Compound & Symmetry & Method & Energy of formation [eV/atom] \\
\hline
cubic Sc3ZrS4 & Pm-3m & PBE & -1.76 \\
CsMnTe2 & I-4m2 & r²SCAN & -0.77 \\
tetragonal calcium thioaluminate & I-4 & r²SCAN & -1.60 \\
KNaH2 & Fd-3m & r2SCAN+rVV10 & -0.27 \\